Task: estimate the r2SCAN+rVV10 on rev-vdW-DF2 geometries result for an ordered monolayer of the aminosilane C16H37NSi (O-H* + R-SiMe2(NMe2) → O-SiMe2R* + HNMe2, R = dodecyl) on hydroxylated monoclinic HfO2(001), with 7.6 bridging OH per nm² (2.53 molecules per nm², 2 per cell) (remark: not checked against measurements).
Answer: energy change per molecule on reaction of the gas with the uncoated surface (negative if energy is released) -1.65 eV

Task: estimate the DFT-r2SCAN result for the 12 non-hydroxyl O atoms (those within 4 Å of the defect) at interstitial H (charge -1; as a hydroxyl; nearest metals Ga at 2.5 Å, Zn at 2.6 Å, Zn at 2.8 Å, Zn at 2.8 Å and Ga at 3.1 Å) in amorphous oxide of Ga and Zn in the atomic ratio 1:1 (remark: not checked against measurements; a learned potential made the glass; metals trap two of the electrons; includes a lasting rearrangement of the glass; without the cell's charged background, about 0.2 eV higher per unit of positive charge).
Answer: mean O 1s ΔBE (initial state, same atoms, defective minus defect-free) -0.10 eV

Task: estimate the DFT-PBEsol result for the band of the antisymmetric deformation of CH3 bonded to Pt (mixed with the antisymmetric deformation of CH3 bonded to C; antisymmetric deformation of CH3 bonded to Ir; 5 modes per cell) at the reacting site after the step Pt(MeCp)Me3 → Pt(MeCp)Me2* + Me* on bare (111)-oriented Ir (1.0 nm² cell) (remark: such values missed their lab check in r2SCAN+rVV10; other bonds also changed, which the equation doesn't show; the product may have lower forms).
Answer: intensity-weighted band center in the harmonic approximation 1381 cm-1

Task: estimate the DFT-r2SCAN result for an extra B atom in amorphous Ru50Ta50 (in one cell, at the most stable site, with nearby atoms Ru 2.09, Ru 2.12, Ru 2.13, Ta 2.36, Ru 2.44, Ta 2.47, Ta 2.54, Ta 2.81 Å away) (remark: a learned potential made the glass).
Answer: net Bader charge of the boron atom -0.55 e, partial atomic volume Ω_B (rough estimate) 4.2 Å^3 and largest single-atom displacement in the host matrix (species: Ta) 0.28 Å

Q: What does PBEsol ΔSCF on r2SCAN geometries give for the (Va(S) + Ti(Mo)) complex in 2H-molybdenum(IV) sulfide (2H polytype, at the measured lattice, charge -2, atom: S with 1 Ti at 2.37 Å and 2 Mo at 2.37 Å, 2.4 Å from the defect) (remark: such values missed their lab check, which had only other elements)?
A: The change in sulfur 2p binding energy from its perfect-crystal value is -1.31 eV.

Q: What does DFT-HSE06 give for Ga-on-As defect near the interface of Al₂O₃ on an As-terminated GaAs(001) substrate (3.4 Å into the GaAs from interface 2, the lower As-terminated (001) face of GaAs against Al2O3, at a site bonded to 4 Ga) (remark: one site in one model)?
A: The net spin moment of the cell at charge -2 is 0.00 μB, the closest-neighbor bond length of the Ga atom, to another Ga, charge state -2 is 2.408 Å and the intrinsic atomic orbital (IAO) partial charge of Ga in charge state -2 is -0.38 e.

Q: What does rev-vdW-DF2 give for MoF₆ adsorbed on the Si-terminated (110) face of Mo₃Si after preadsorption of 3.0 N(CH₃)₂ species per nm² (1.35 nm² cell) (remark: this method missed its lab check on clean surfaces; the layer rearranges into a higher form than its reference, and a lower one may exist)?
A: The adsorption energy E_ads (negative = bound) is -1.86 eV and the coverage-induced change in adsorption energy from the clean surface (positive if weaker) is 0.11 eV.

Q: What does r2SCAN + T-matrix and Boltzmann transport give for S on O's site in alpha-Al2O3 [R-3c] (charge +4, S relaxed off the site, like an interstitial beside a vacancy, no free-carrier scattering, averaged over directions) (remark: this method missed its lab check on dopants that give free carriers; the defect's scattering is probably a little low)?
A: The κL at 300 K with 1 × 10¹⁷ defects/cm³ is 39.5 W/m-K, the lattice thermal conductivity at 300 K for a defect concentration of 1 × 10¹⁸ cm⁻³ is 39.2 W/m-K, the lattice thermal conductivity κl (300 K, 1e19 defects/cm³) is 36.5 W/m-K, the 300 K lattice thermal conductivity at a defect density of 1E20 cm-3 is 24.3 W/m-K and the lattice thermal conductivity κL (300 K, 1e21 defects/cm³) is 10.3 W/m-K.